Computed values

Crystal & Space group & System & expt. & Functional & EA [eV] \\
\hline
zinc-blende InSb & F-43m & (110) surface, 4.6 Å film & electron affinity = 4.59 eV (single crystal, (110) face, photoelectric threshold minus gap) & HSE06+D3(BJ) & 3.42 \\